r²SCAN gives a two-dimensional (2D) nanosheet of Ta2Sn4S10TeSe a density of states within about 0.4 eV of the Fermi level of 0.208 states/eV per atom and an energy of mixing from TaSn2S5Se and TaSn2S5Te as such sheets of 0.348 meV/atom.
DFT-LDA predicts that orthorhombic NbW3Se8 (space group Pmm2) has a density of states within about 0.4 eV of the Fermi level of 0.262 states/eV per atom.
GGA-PBEsol predicts that rhombohedral Ca4Si6BC (space group R3) has a density of states within about 0.4 eV of the Fermi level of 0.253 states/eV per atom.
r²SCAN predicts that tetragonal Mg2Al5 (space group I4/mmm) has a density of states within about 0.4 eV of the Fermi level of 0.348 states/eV per atom.
GGA-PBEsol predicts that neutral interstitial O (O_{i}) in hexagonal ordered Ta0.5Nb0.5Co3 (space group P-6m2) (simulation box of 24 atoms) has a density of states within about 0.4 eV of the Fermi level of 1.024 states/eV per atom.
GGA-PBEsol predicts that Mn substituting for Fe (next to 4 Co, 4 Ni and 4 Pt) in Fe2Co3PtNi2 (space group Pmmm) (12.5% Mn) has a density of states within about 0.4 eV of the Fermi level of 0.963 states/eV per atom, a spin polarisation near the Fermi level of -33.17 %, a net spin moment of the cell of 47.78 μB and a largest spin moment on one atom of 3.025 μB.
PBE+rVV10L predicts that tetragonal SnCuO2 (space group P4mm) (remark: doubtful) has a density of states within about 0.4 eV of the Fermi level of 0.413 states/eV per atom.
GGA-PBE gives In replacing Si (In_{Si}) (10-fold site) in rhombohedral RuPdSi4 (space group R-3m) (1 out of 16) a density of states within about 0.4 eV of the Fermi level of 0.395 states/eV per atom.